First-principles data

r2SCAN molecular dynamics predicts that one impact of a neutral 35 eV Ar atom on fluorinated ($\bar{1}$11)-oriented surface of monoclinic-phase HfO$_{2}$ with fluorine at 18.3 atoms per square nanometre (0° incidence, targeted 0.1 Å from the highest atom, which is F, passing 0.08 Å from F 1.8 Å over the top and 0.69 Å from Hf level with the top, 0 K slab, z positive into the surface from the host's highest atom) (remark: the total energy wasn't well conserved; one trajectory, not a mean) has an increase in potential energy at t = 82.7 fs of 17.42 eV, an increase in potential energy at t = 124 fs of 19.29 eV, an increase in potential energy at t = 166 fs of 18.69 eV, an increase in potential energy at t = 208 fs of 17.31 eV and an increase in potential energy at t = 502 fs of 12.98 eV.